We ran B3LYP-D4/C-PCM on Si–O bond cleavage by HF in the low-k organosilicate cluster model Si(CH3)2(OH)-OSiH3 in aqueous solution (3 further explicit waters, etchant at 1 mol/L, associative path) (remark: this method missed its lab check) and found that its free energy rise between the two structures that determine the ωB97M-V barrier (25 °C) is 89.5 kJ mol⁻¹.
We ran HSE06 on Si_db + H (site back-bonded to three Si) near the interface of an Al2O3 film on a Si(001) substrate (0.6 Å into the Si from interface 2, the lower (001) face of Si against Al2O3) (remark: one site in one model; a lower structure may be missing; this method missed its lab check) and found that its binding energy Eb (> 0 if bound) with respect to the H interstitial 7.9 Å deep in Si, for EF at the Si VBM is 2.08 eV, its hydrogen binding energy relative to its interstitial position 7.9 Å into the silicon (Fermi energy at the centre of the Si band gap, positive if favourable) is 2.67 eV and its binding energy relative to interstitial H at a depth of 7.9 Å in the Si (positive if bound) with the Fermi level at the Si conduction band minimum is 2.17 eV.
When interstitial H near the Si(110)/SiO2 interface (0.0 Å into the Si from interface 2, bonded to 1 O at charge +1, bonded to 1 Si at charge -1) is calculated with HISS (remark: one site in one model; its depth differs with its charge; the same calculation in HSE06 missed its lab check), the energy of the +1/-1 charge transition level above the valence-band maximum of silicon is 1.14 eV.
When dicobalt hexacarbonyl tert-butylacetylene adsorbed on hydroxylated α-Al2O3(0001), with 15.3 bridging OH per nm² (coverage 0.73 per nm², intact) is calculated with RPBE-D3//r2SCAN+rVV10 (remark: not checked against measurements), the adsorption energy E_ads (negative = exothermic) is -1.09 eV.
We ran r2SCAN-D4//ωB97X-D3(BJ) on the loss of CO from Pt(CO)3(NH3) to give Pt(CO)2(NH3) in the gas phase (remark: not checked against measurements) and found that its 0 K bond dissociation energy is 0.95 eV.
When a 6-atom Rh cluster on bare TiC(100) (lowest form found, unreacted with the surface) is calculated with PBEsol (remark: the same calculation in r2SCAN+rVV10 missed its lab check; a larger cell may hold a lower, longer shape; rests on an intact structure that is metastable against reacting with the surface), the adatom detachment energy (one atom, final state an isolated adatom) is 1.41 eV, the E_frag (4 + 2 atoms, fragments adsorbed) is 1.47 eV and the E_frag (3 + 3 atoms, fragments adsorbed) is 1.78 eV.
We ran HSE06 on r2SCAN geometries on a Zn atom (bonded to 4 O; 3.47 Å from the defect) at an O vacancy holding one H (charge +1; as H on metal; the missing O was bonded to 2 In and 2 Zn; nearest metals Zn at 1.8 Å, In at 2.1 Å, In at 2.5 Å, Zn at 2.6 Å and In at 3.1 Å) in amorphous In-Ga-Zn oxide (In:Ga:Zn = 3:1:2) (remark: such values missed their lab check; a learned potential made the glass) and found that its ⁶⁷Zn quadrupole coupling C_Q (eQV_zz/h) is 24.3 MHz.
We ran r2SCAN+rVV10 on the reaction Al* + 3 F* + HI(g) → AlF2I(g) + HF(g) at the added Al atom (originally bonded to 5 F) on α-AlF3(01-12) with one added AlF3 unit (1.92 nm² cell) (remark: this method missed its lab check on which materials etch) and found that its total reaction energy per atom removed is 3.83 eV.
We ran scalar-relativistic r2SCAN on a neutral Br atom interacting with a neutral Pt atom in vacuum (lowest electronic state found, positive if the Pt end is positive) and found that its dipole at 0.35 Å internuclear separation is -3.43 D, its dipole at 0.4 Å internuclear separation is -4.18 D, its dipole at 0.45 Å internuclear separation is -2.21 D, its dipole at 0.5 Å internuclear separation is 0.07 D, its dipole at 0.6 Å internuclear separation is 2.49 D and its dipole at 0.7 Å internuclear separation is 2.35 D.
We ran r2SCAN+rVV10 on the reaction Si-O + NH3 → Si-NH2 + H-O of one molecule with one Si-O bond in amorphous Al2SiO5 (lowest found in a search over such bonds) (remark: this method missed its lab check on reaction energies; a learned potential made the glass; the search is unsure in glasses with a metal) and found that its energy change on reaction, starting from the free gas and the gas-free glass (negative when favoured) is -0.58 eV.
When an O atom (bonded to 2 In and 1 Zn; 2.89 Å from the defect) at interstitial H (charge -1; as H on metal; nearest metals Ga at 1.7 Å, Zn at 1.7 Å, Zn at 3.4 Å, In at 3.6 Å and Zn at 3.6 Å) in InGaZnO4 in a low-density amorphous state at 4.75 g/cm³ is calculated with LAK on r2SCAN geometries (remark: such values missed their lab check; a learned potential made the glass; usually not the lowest form at this charge), the ¹⁷O NMR quadrupolar coupling parameter C_Q is 3.23 MHz.
We ran transition-state theory on PBEsol on a single Rh adatom at a B step (with a triangular microfacet), with Si in every second site of its edge, of Rh(111) (remark: the same calculation in r2SCAN+rVV10 missed its lab check on barriers; the added element's arrangement is assumed) and found that its single-path rate of adatom descent at the step via the hopping mechanism at 25 °C is 620000 s⁻¹, its single-path rate of adatom descent at the step via the hopping mechanism at 100 °C is 1.2e+07 s⁻¹, its single-path rate of adatom descent at the step via the hopping mechanism at 250 °C is 3.8e+08 s⁻¹ and its single-path rate of adatom descent at the step via the hopping mechanism at 400 °C is 2.5e+09 s⁻¹.
We ran RPBE//rev-vdW-DF2 on CH3CH2CH2CH3* → CH3CH2CH2CH2* + H* on the Mo/Si-terminated (110) surface of tetragonal MoSi2 and found that its Ea,app (from the gas-phase reactant) is 1.46 eV.
When SiCl4 on fluorinated anatase TiO2(101) (5.2 terminal and 5.2 bridging F per nm²) (coverage 0.86 per nm², intact) is calculated with RPBE-D3//r2SCAN+rVV10 (remark: not checked against measurements), the adsorption energy E_ads (negative = exothermic) is -0.34 eV.
We ran optB88-vdW//rev-vdW-DF2 on the dissociation step *Ti(C6H6)(NH2) → *Ti(NH2) + *C6H6 on the (100) facet of TiN terminated by both N and Ti (remark: this method puts whole depositions too far uphill) and found that its reaction energy for separately adsorbed reactants and products is 1.59 eV.
When thermal ALD of Mo on Mo(110) using Cp2MoH2 followed by O3 (doses: 10 Pa for 2 s then 100 Pa for 10 s, with 5 s purges) is calculated with a mean-field microkinetic model on rev-vdW-DF2 (worse than guessing on published processes) (remark: this model missed its lab check; the model has no sink for the precursor's carbon, so any that stays limits growth; saturation is unsure, as dense layers rebuild the surface; self-limited growth), the net growth per cycle of molybdenum at a deposition temperature of 400 °C is 1.5 atoms/nm².
We ran ωB97M-V//ωB97X-D3(BJ) on gaseous Cr(PF3)3 (name: tris(trifluorophosphine)chromium) (remark: a ground state's spin is unsure) and found that its 2S+1 (ground state) is 5.
We ran scalar-relativistic ωB97M-V on an isolated pair of neutral Mo and Te atoms (lowest electronic state found, classical scattering by the repulsive part of the potential, by centre-of-mass energy) (remark: not checked against measurements) and found that its momentum-transport cross section for collisions at 100 eV is 5.57 Å², its momentum-transport cross section for collisions at 300 eV is 3.49 Å², its momentum-transport cross section for collisions at 1000 eV is 1.91 Å² and its momentum-transport cross section for collisions at 3000 eV is 1.04 Å².
When the reaction O-H* + HfCp2Cl2 → O-Hf(C5H5)2Cl* + HCl (HfCp2Cl2 = dichlorobis(cyclopentadienyl)hafnium) at a full inhibitor layer of acetylacetone (enol) (bound by Hacac + OH* → C5H7O2* + H2O; 3.3 per nm²) on amorphous HfO2 film surface with an areal OH density of 6.7/nm² (1.19 nm² cell, gas at 10 Pa) is calculated with transition-state theory on ωB97M-V//r2SCAN+rVV10 (remark: not checked against measurements; from a constrained structure, not a true saddle; one patch of a glass that a learned potential made; with estimated vibrations), the lg(k/s⁻¹) for the reaction starting from the adsorbed state, 250 °C is -20.1.
We ran PBEsol ΔSCF on r2SCAN+rVV10 geometries on an N atom (in C6H18N3Sn; bonded to 2 C and Sn; one of 3 alike) of the adsorbed product of the step Si-H* + Sn(NMe2)4 → Si-Sn(NMe2)3* + HNMe2 on H-terminated Si(100)-(2×1) (one H per dimer atom) (coverage 0.85 per nm²) (remark: its lab check passed, but had no case like this; the product may have lower forms) and found that its N 1s BE (vs. E_vac of the adsorbate-free surface, one-point calibration to experiment) is 402.22 eV.
We ran scalar-relativistic Hartree-Fock on a neutral Ca atom interacting with a neutral In atom in vacuum (lowest electronic state found, head-on collision, by centre-of-mass energy) (remark: not checked against measurements) and found that its closest-approach distance at 1 eV is 2.532 Å, its closest-approach distance at 3 eV is 2.199 Å, its closest-approach distance at 10 eV is 1.810 Å, its closest-approach distance at 30 eV is 1.465 Å, its closest-approach distance at 100 eV is 1.119 Å and its closest-approach distance at 300 eV is 0.839 Å.
We ran HSE06 on r2SCAN geometries on an H atom (neighbours Ga at 1.76 Å (which has 4 O), In at 1.86 Å (4 O); nearest O at 2.58 and 2.61 Å) at an O vacancy holding one H (charge +1; as H on metal; the missing O was bonded to 1 In and 2 Ga; nearest metals Ga at 2.1 Å, In at 2.3 Å, Ga at 2.7 Å, Ga at 3.3 Å and In at 3.5 Å) in amorphous In-Ga oxide (In:Ga = 3:1) (remark: such values missed their lab check, which had only other elements; a learned potential made the glass) and found that its ²H quadrupolar coupling constant (C_Q) is 0.047 MHz and its EFG asymmetry parameter η is 0.80.
When an ordered monolayer of the carboxylic acid C5H10O2 (R-COOH → RCOO* + ½ H2, R = butyl) on (110) face of bare tantalum (4.35 molecules per nm², 1 per cell) is calculated with r2SCAN+rVV10 on rev-vdW-DF2 geometries (remark: this kind of calculation missed its lab check; such changes were mostly too negative; a carboxylate has bent over, and binds through its carbon too), the work function difference (coated minus uncoated) is -1.80 eV.
We ran r2SCAN+rVV10 on a substrate-free Hf0.5Zr0.5O2 film 6 cation layers thick, cut parallel to the (100) plane of the antipolar Pbca crystal (indexed on a 10.0 × 5.2 × 5.1 Å cell, Hf and Zr in alternate planes, with 1 × (O replaced by 2 F) on each face per 27 Å² cell) (remark: not checked against measurements) and found that its avg. bond length of surface O (CN = 4) is 2.20 Å and its average net atomic charge (Bader) of surface oxygen with 4 cation neighbors is -1.35 e.
We ran r2SCAN+rVV10 on a free-standing (110) film of 14 cation layers cut from zinc blende (F-43m) ZnO (indexed on a 4.5 × 4.5 × 4.5 Å cell, bare) (remark: not checked against measurements) and found that its mean metal–ligand bond distance ⟨d⟩ in metal layer 1 numbered from the surface and averaged over the two faces is 1.876 Å, its mean metal–ligand bond distance ⟨d⟩ in metal layer 2 numbered from the surface and averaged over the two faces is 1.968 Å, its mean metal–ligand bond distance ⟨d⟩ in metal layer 3 numbered from the surface and averaged over the two faces is 1.972 Å, its mean metal–ligand bond distance ⟨d⟩ in metal layer 4 numbered from the surface and averaged over the two faces is 1.969 Å, its mean metal–ligand bond distance ⟨d⟩ in metal layer 5 numbered from the surface and averaged over the two faces is 1.968 Å and its mean metal–ligand bond distance ⟨d⟩ in metal layer 6 numbered from the surface and averaged over the two faces is 1.969 Å.
When wurtzite GaN with Li on 12.5% of the cation sites and Ti on 25% of the cation sites (stress-free, one quasi-random Ga30Ti12Li6N48 cell) is calculated with LDA (remark: not checked against measurements), the longitudinal wave velocity along the c axis at constant electric displacement is 6.78 km/s.
When gaseous TeHPh (name: hydrido(phenyl)tellurium) is calculated with ωB97M-V//ωB97X-D3(BJ) (remark: not checked against measurements; the ion is at best metastable), the EA (adiabatic) is -0.13 eV and the E(neutral) − E(anion) at the anion's equilibrium geometry is 0.63 eV.
When silver indium selenide (R-3m) (r2SCAN structure) is calculated with r2SCAN + SOC (remark: it has a gap, or nearly one, in some functional, so may be no metal; the lattice has imaginary phonons at 295 K in one or more functionals), the ρ₀λ product along a (constant mean free path approximation) is 138 ×10⁻¹⁶ Ω m², the ρλ along the c axis at constant λ is 90.9 ×10⁻¹⁶ Ω m² and the ratio λ/⟨σ⟩ of mean free path to direction-averaged conductivity (constant λ) is 118 ×10⁻¹⁶ Ω m².
When SiCl2I2(a) → SiClI2(a) + Cl(a) on the Si-terminated (111) face of NiSi2 is calculated with rev-vdW-DF2 (remark: a lower path, on which other bonds change too, may exist), the Si–Cl distance in the transition state, breaking bond is 2.54 Å, the TS imaginary mode frequency with a frozen slab (absolute value) is 159 cm-1, the transition-state net Bader charge of the adsorbate is -0.56 e and the ZPE correction to Ea,fwd is -0.05 eV.
We ran r2SCAN on S substituting for Al at the Σ7 (321)[-111] symmetric tilt grain boundary in CsCl-type RuAl (substituting on the most open Al site, one solute atom per 1.00 nm²) (remark: not checked against measurements) and found that its segregation energy relative to a substitutional site in bulk RuAl (negative = favorable segregation) is -0.15 eV.
We ran scalar-relativistic PBE0 on an isolated pair of neutral In and Hf atoms (lowest electronic state found, relative to the separate atoms) (remark: not checked against measurements; lacks spin-orbit coupling, which matters here) and found that its V(r = 1.8 Å) is 10.13 eV, its V(r = 2 Å) is 3.953 eV, its V(r = 2.2 Å) is 0.951 eV, its V(r = 2.4 Å) is -0.581 eV and its V(r = 2.6 Å) is -1.285 eV.
We ran LAK ΔSCF on r2SCAN geometries on a Ga atom (neighbours O at 1.86, 1.88, 1.90, 1.98 and 1.98 Å; nearest metal Ga at 2.88 Å; 3.92 Å from the defect) at an O vacancy (charge +2; the missing O was bonded to 2 In and 1 Ga; nearest metals In at 2.1 Å, In at 2.7 Å, Ga at 3.0 Å, Ga at 3.1 Å and Ga at 3.2 Å) in amorphous In-Ga oxide (In:Ga = 1:1) (remark: not checked against measurements; a learned potential made the glass; includes a lasting rearrangement of the glass; without the cell's charged background, about 0.2 eV higher per unit of positive charge) and found that its Ga 2p core-level shift (CLS) from the mean Ga binding energy in the pristine film is -0.38 eV.